Simulation summary

According to r2SCAN+rVV10, double perovskite IrLaBa2O6 (space group No. 148) has a DOS near E_F (about ±0.4 eV) of 0.296 states/eV per atom, a spin polarization around the Fermi energy of -92.63 % and a largest local spin magnetic moment μ_spin of 1.002 μ_B.